Simulation summary

r²SCAN+U run on MnSnO4 in I-4m2, tetragonal finished: optical reflectivity R at 450 nm = 21 %, optical reflectivity R at 550 nm = 15 %, optical reflectivity R at 633 nm = 21 %, optical reflectivity R at 650 nm = 25 %
r²SCAN + SOC run on C6H4CdN6O8Pb2 in C2/c, monoclinic finished: SOC-corrected r2SCAN band gap = 4.09 eV